| formula | symmetry | functional | result |
|---|---|---|---|
| Ti4Ni15Al | P4/mmm | r2SCAN | number of 3d electrons per titanium atom in filled states 3.0; DOS-weighted average of E − EF over occupied Ti 3d states -2.86 eV; number of 3d electrons per nickel atom in filled states 8.9; DOS-weighted average of E − EF over occupied Ni 3d states -2.14 eV; number of 3p electrons per aluminum atom in filled states 2.5; DOS-weighted average of E − EF over occupied Al 3p states -4.27 eV |
| Ti5Au | Cmmm | r2SCAN | number of 3d electrons per titanium atom in filled states 2.9; DOS-weighted average of E − EF over occupied Ti 3d states -1.18 eV; number of 5d electrons per gold atom in filled states 9.5; DOS-weighted average of E − EF over occupied Au 5d states -5.21 eV |
| La5MgIn3 | P63/mcm | r2SCAN | number of 5d electrons per lanthanum atom in filled states 2.2; DOS-weighted average of E − EF over occupied La 5d states -1.30 eV; number of 4f electrons per lanthanum atom in filled states 0.1; DOS-weighted average of E − EF over occupied La 4f states -0.80 eV; number of 5s electrons per indium atom in filled states 1.2; DOS-weighted average of E − EF over occupied In 5s states -5.20 eV |
| YNiRh2 | R-3m | r2SCAN | number of 4d electrons per yttrium atom in filled states 2.0; DOS-weighted average of E − EF over occupied Y 4d states -2.52 eV; number of 3d electrons per nickel atom in filled states 8.8; DOS-weighted average of E − EF over occupied Ni 3d states -1.75 eV; number of 4d electrons per rhodium atom in filled states 8.3; DOS-weighted average of E − EF over occupied Rh 4d states -2.71 eV |